Zirconium at the molybdenum position in trimolybdenum silicide in Pm-3n, no. 223 was studied in r2SCAN, where its partial charge on zirconium from Bader analysis equals 1.21 e, its Zr site moment, m(Zr) equals 0 Bohr magnetons, its V_rel equals 5.3 Å^3, its shortest Zr-Mo interatomic distance equals 2.48 Å and its shortest Zr-Si interatomic distance equals 2.77 Å. Within r2SCAN on r2SCAN+rVV10 geometries, a surface Zr atom (bonded to 6 O; 0.9 Å below the adsorbate-free surface's top heavy atom) beside reacted acetylacetone (enol) (split into C5H7O2 (on Zr) and H (on O)) on pristine (001) facet of m-ZrO2 (surface coverage 0.93 nm⁻²) (remark: the surface is metastable, as it has a lower form; other products may be lower) is found to have a Zr Bader charge (ground state) of 2.64 e and a QTAIM charge of Zr in the presence of the core hole, including the hole's charge of 2.69 e. Zr on Al's site next to interstitial N in wurtzite AlN in P63mc (charge 0, atom: Zr with 6 N at 2.05 to 2.83 Å, part of the defect) was studied in r2SCAN, where its net Bader charge on Zr in the ground state equals 2.25 e. Within r2SCAN on r2SCAN+rVV10 geometries, a Zr atom (in Cl3Zr; bonded to 3 Cl, and to 3 O of the surface) of the adsorbed product of the step O-H* + ZrCl4 → O-ZrCl3* + HCl on hydroxyl-covered β-Ga2O3(010) slab with 5.8 terminal and 5.8 bridging OH per nm² of surface (surface coverage 0.73 nm⁻²) (remark: the product may have lower forms) is found to have a Zr Bader charge (ground state) of 2.56 e, a QTAIM charge of Zr in the presence of the core hole, including the hole's charge of 2.53 e and an increase in the adsorbate's Bader electron population with the core hole (an overestimate of the charge transfer) of 0.46. Within r2SCAN, a defect pair of zirconium at the lanthanum position and hafnium at the lanthanum position in hexagonal lanthanum oxide (charge 0, on the O site with 4 La at 2.37 to 2.45 Å, atom: Zr with 5 O at 2.08 to 2.18 Å, part of the defect) is found to have a net Bader charge on Zr in the ground state of 2.08 e.